Calculated properties

With BEEF-vdW, we obtain for Ga substituting for Al (next to 2 Ir and 6 Rh) in IrRh5Al6 (C2/m) (1 in 18) (remark: doubtful: it includes the strain energy of another functional's geometry) a substitutional energy of 0.96 eV. With DFT-HSE06, we obtain for the (1 1 0) face of Ag4LaMg5 (P4/mmm, #123) (slab thickness = 9.3 Å) a theoretical Eg of 0.00 eV. Calculations on a Si_Ge center in GePt2Y (Pnma, #62) (sublattice concentration 1/8) with vdW-DF-cx (remark: doubtful: it includes the strain energy of another functional's geometry) yield a substitutional energy of -0.69 eV. With r2SCAN+SOC, we obtain for a Cl_C center in CGaV2 (P6_3/mmc, #194) (sublattice concentration 1/8) a D(E) averaged from about 0.4 eV below to about 0.4 eV above EF of 0.596 states/eV per atom. With HSE06+D3, we obtain for an atomically thin sheet of BrRhTe (C2/m, #12) (N = 3 layers) a conduction band minimum below the vacuum level of 4.21 eV. Calculations on the (1 1 0) face of CHf3Si (Cmcm, #63) (slab thickness = 13.0 Å) with DFT-HSE06 yield a D(E) averaged from about 0.2 eV below to about 0.2 eV above EF of 0.390 states/eV per atom. With DFT-HSE06, we obtain for a vanadium substitutional on chromium in K2Cr2O7 (potassium dichromate) (C2/c, #15) (sublattice concentration 1/8) a theoretical max. energy gap near EF of 2.603 eV, a theoretical energy gap between occupied and unoccupied states of 2.603 eV, a M_tot per cell of 1 μ_B and a largest single-site spin moment (m_max) of 0.772 μ_B. With MGGAC, we obtain for the (0 0 1) face of AgBa4Ge (C2/c, #15) (slab thickness = 9.2 Å) a D(E) averaged from about 0.2 eV below to about 0.2 eV above EF of 0.922 states/eV per atom. Calculations on Ba2BiO6Sn (Fm-3m, #225) with DFT-r2SCAN yield a unit-cell edge length a of 8.524 Å, a density ρ of 7.490 g cm⁻³, an average nearest-neighbour interatomic distance of 2.268 Å and a mean Ba–neighbor distance (12 nearest neighbors) of 3.014 Å. Calculations on the (0 1 0) face of Al5Co6Ga (Cmmm, #65) (slab thickness = 6.0 Å) with DFT-r2SCAN yield an E_vac − EF of 4.89 eV. Calculations on SrCd2Ge2 (I4/mmm) with OFR2 yield a D(E) averaged from about 0.4 eV below to about 0.4 eV above EF of 0.348 states/eV per atom. With BLYP, we obtain for an As_Cr center in C15 Cr2Nb (sublattice concentration 1/16) a D(E) averaged from about 0.4 eV below to about 0.4 eV above EF of 1.056 states/eV per atom.